Calculated properties

Q: What does GGA-PBE give for HfSnSe₄ (hafnium tin selenide) (No. 10)?
A: The average DOS within approximately ±0.2 eV of the Fermi level is 0.223 states/eV per atom.

Task: estimate the PW91 result for ZnTiO₃ (zinc titanium oxide) (No. 12) (remark: doubtful).
Answer: CBM effective mass 0.92 m0